DFT results

We ran DFT (PBEsol) on a vanadium substitutional on Si in beta-cristobalite SiO2 (I-42d, No. 122) (1 out of 16) and found that its total spin magnetic moment of the cell is 1 μ_B and its highest spin magnetic moment among all atomic sites is 0.766 μ_B.
We ran HSE06 hybrid DFT on the (010) face of Mg2CdS3 (Fdd2, No. 43) (thickness t = 6.0 Å) and found that its IP is 6.71 eV.
When Co_Cu in La5CuBi3 (P6_3/mcm, No. 193) (1 out of 4) is calculated with r2SCAN meta-GGA (remark: doubtful: the cells may be in different spin or electronic states, so their differences needn't come from the stated change), the electronic DOS in a window of about ±0.4 eV centered on the Fermi energy is 0.812 states/eV per atom, the spin polarization P close to the Fermi level is 0.43 % and the total spin magnetic moment of the cell is 7.466 μ_B.
We ran DFT-LDA on the (010) surface of BaPdIn (C2/m) (7.1 Å film) (remark: doubtful: it includes the strain energy of another functional's geometry) and found that its γ_surf is 0.97 J/m2.
We ran DFT (PBEsol) on MgAu5Cu4 (P4/mmm, No. 123) and found that its atomic volume is 14.8 Å^3/atom.
We ran PET-MAD-S 1.6 (machine-learned potential) on neutral V_Cu in KCu4S3 (P4/mmm, No. 123) (32-atom supercell, referenced to the pure elements) and found that its E_form is 0.39 eV.
We ran MACE-MPA-0+D3(BJ) (machine-learned potential) on Sr4MgZnSb3As (Cm, No. 8) and found that its bulk modulus B_0 is 37 GPa.
We ran SevenNet-0 (machine-learned potential) on SrMgLaIn (P4mm, No. 99) and found that its bulk modulus B_0 is 33 GPa.
When the (001) surface of LaNiCu2 (P-1) (12.0 Å film) is calculated with HSE06 hybrid DFT, the workfunction is 3.71 eV.
We ran r2SCAN meta-GGA on neutral Pd_Co in CoPdGe4 (R-3m, No. 166) (24-atom simulation cell) and found that its electronic DOS in a window of about ±0.4 eV centered on the Fermi energy is 0.354 states/eV per atom.
We ran vdW-DF-C09 on NbS (P-3m1, No. 164) and found that its electronic DOS in a window of about ±0.4 eV centered on the Fermi energy is 0.621 states/eV per atom.
We ran HSEsol on As_Ge in Sc2Rh5B2Ge (P4/mbm, No. 127) (1 out of 4) and found that its electronic DOS in a window of about ±0.4 eV centered on the Fermi energy is 0.177 states/eV per atom.
When As_S (site 2 of 2) in ScBi3S6 (R-3, No. 148) (1 out of 24) is calculated with HSE06 hybrid DFT, the cell parameter a is 11.90 Å, the c is 13.10 Å, the doped-site bond distance d_avg, averaged over the 4 nearest neighbours is 2.859 Å and the ΔV_atom/V_atom is 1.081 %.
When Sc4MgZnGa2 (P4/mmm) is calculated with r2SCAN meta-GGA, the atomic volume is 19.4 Å^3/atom.
We ran HSE06 hybrid DFT on neutral Al_Ru (next to 4 Al, 4 Nb and 6 Ru) in NbRu4CuAl4 (Amm2, No. 38) (40-atom simulation cell) and found that its electronic DOS in a window of about ±0.4 eV centered on the Fermi energy is 0.237 states/eV per atom.
We ran DFT-LDA on the (100) face of Ir2PdSi2 (P4/mbm, No. 127) (thickness t = 17.5 Å) (remark: doubtful: it includes the strain energy of another functional's geometry) and found that its γ_surf is 2.45 J/m2.
We ran DFT (PBEsol) on Cs3RbK2Sb2 (P3m1, No. 156) and found that its lowest zone-center optical phonon frequency (negative if imaginary) is 30.40 cm^-1.
When N substituting for S (site 1 of 2) in La4PtSeS2 (P2/m) (1 in 8) is calculated with r2SCAN+SOC, the electronic DOS in a window of about ±0.4 eV centered on the Fermi energy is 0.630 states/eV per atom.
We ran r2SCAN meta-GGA on the (101) face of AuGaSe2 (P4_2/m, No. 84) (thickness t = 4.4 Å) and found that its electron affinity χ is 3.53 eV.
When ordered In0.25Ga0.75N (P-4m2, No. 115) is calculated with r2SCAN meta-GGA, the cell parameter a is 3.258 Å and the c is 9.297 Å.
We ran r2SCAN meta-GGA on neutral C_i in LaRh6Se8 (R-3, No. 148) (30-atom simulation cell) and found that its electronic DOS in a window of about ±0.4 eV centered on the Fermi energy is 0.390 states/eV per atom.
When the (100) face of Rb2N3I (P4/mbm, No. 127) (thickness t = 15.5 Å) is calculated with HSE06 hybrid DFT, the calculated band gap is 4.87 eV.
We ran r2SCAN meta-GGA on a nanosheet of BiSb3SeTe5 (remark: doubtful) and found that its electron affinity χ is 4.11 eV.
We ran vdW-DF3-opt2 on ZrPt2S6 (C2/m, No. 12) and found that its hole conductivity effective mass (directional harmonic mean) is 1.913 m_e.
We ran r2SCAN+D3(BJ)-ATM on the (100) face of ordered In0.5Ga0.5As (P-4m2, No. 115) (thickness t = 10.4 Å) and found that its electron affinity χ is 4.02 eV.
When Sn6Ge14As (P1) (far pair) is calculated with DFT (PBEsol), the electronic DOS in a window of about ±0.4 eV centered on the Fermi energy is 0.227 states/eV per atom.
When neutral V_In (site 2 of 7) in In7GaPAs7 (P1, No. 1) (32-atom supercell, referenced to the pure elements) is calculated with HSE06 hybrid DFT (remark: doubtful: it includes the strain energy of another functional's geometry), the E_form is 4.20 eV.
When a nanosheet of Mo3S5Te (Cm, No. 8) (1-layer-thick film) is calculated with MACE-MPA-0+D3(BJ) (machine-learned potential), the enthalpy of formation is -0.75 eV atom⁻¹.
When Zr10MoW (P-1) is calculated with DFT (PBEsol), the atomic volume is 20.9 Å^3/atom.
When neutral V_S (next to 1 Hg, 1 Mg and 2 Zn) in Mg2Hg2ZnS5 (Cm, No. 8) (30-atom supercell, referenced to the pure elements) is calculated with BLYP, the E_form is 2.33 eV.
We ran rVV10 on a neutral Fe vacancy (10-fold site) in Fe3GeTe2 (P63/mmc) (36-atom cell) and found that its mean outward NN displacement Δr around the defect is -0.006 Å and its max. displacement of host atoms is 0.115 Å.
When the (110) face of V2NbTa2C5 (I4/mmm, No. 139) (thickness t = 8.7 Å) is calculated with optB88-vdW (remark: doubtful: it includes the strain energy of another functional's geometry), the γ_surf is 1.60 J/m2.